Calculated properties

Rb3AmV2O8 (P-3m1, no. 164) by r²SCAN → energy above hull 0.0 meV/atom, cohesive energy 5.28 eV/atom, density 4.78 g/cm³, formation energy with spin-orbit coupling -2.677 eV/atom
YNiAl4Ge2 (R-3m) by r²SCAN → elastic constant (C11) 193 GPa, elastic constant (C12) 52.8 GPa, elastic constant (C13) 46.3 GPa, elastic constant (C33) 177 GPa, elastic constant (C44) 63.4 GPa, elastic constant (C14) 12.1 GPa
BaCaS2 (R-3m, no. 166) by r2SCAN+rVV10 → electrons per atom (filled shells, Ba 5p) 6.0, band centre from the valence band top (filled shells, Ba 5p) -11.67 eV, electrons per atom (filled shells, S 3p) 5.4, band centre from the valence band top (filled shells, S 3p) -1.11 eV
BaNi2Sc8O15 (Cmc21, no. 36) by HSE → calculated least direct gap 5.32 eV
Sc3ZnIn (Cmcm) by r²SCAN → resistivity times mean free path along worst axis 75.1 ×10⁻¹⁶ Ω m², spin polarisation of current -17 %
MnCr2GeSe6 (R3) by r²SCAN → distance to the next valence band of its spin 0.00 eV
Na3PrY2Te6 (C2/m, no. 12) by r2SCAN+rVV10 → distance to the next valence band 0.00 eV
TaNbMo2B4 (Amm2) by r²SCAN → interband ε2 (0.5 eV) 35, interband ε2 (0.75 eV) 38, interband ε2 (1 eV) 33, interband ε2 (1.25 eV) 26, interband ε2 (1.5 eV) 28, interband ε2 (2 eV) 18
Pd3CrO6 (Cmmm, no. 65) by r²SCAN → log moment slope with log volume 0.59, hydrostatic bulk modulus 197 GPa
B (boron) (P42/nnm, no. 134) by r²SCAN → formation energy 0.10 eV per atom; vs experiment: B (amorphous): formation enthalpy 0.9 kcal/mol (298 K)
C14H11CrNO2 (P-1, no. 2) by r2SCAN+rVV10 → distance to the next valence band 0.00 eV
Pd4BiSe (Imma, no. 74) by r²SCAN → plasma frequency 3.63 eV, rms Fermi velocity 4.86 ×10⁵ m/s, resistivity times mean free path 19.3 ×10⁻¹⁶ Ω m², lowest plasma frequency 2.91 eV, highest plasma frequency 4.08 eV, resistivity times mean free path along best axis 16.1 ×10⁻¹⁶ Ω m²
Sr2BiGaO6 (P21/c, no. 14) by r²SCAN → nearest neighbours (Ga–O) 1.99 Å, nearest neighbours (Bi–O) 2.10 Å, nearest neighbours (Sr–O) 2.52 Å
TiMo4Al (C2/m, no. 12) by r²SCAN → interband ε2 (0.5 eV) 74, interband ε2 (0.75 eV) 51, interband ε2 (1 eV) 38, interband ε2 (1.25 eV) 32, interband ε2 (1.5 eV) 31, interband ε2 (2 eV) 30
CuIn2S4 (Imma) by r²SCAN → electron density of states mass 3.6 m_e, effective density of conduction states at 300 K 1.7e+20 per cm³, distance to the next conduction band of its spin 0.27 eV, hole mass 2.3 m_e, hole density of states mass 5.5 m_e, effective density of valence states at 300 K 3.2e+20 per cm³
Zr8C3As2N3 (P-3m1) by r²SCAN → permittivity at 633 nm (ε1) -6.6, permittivity at 633 nm (ε2) 16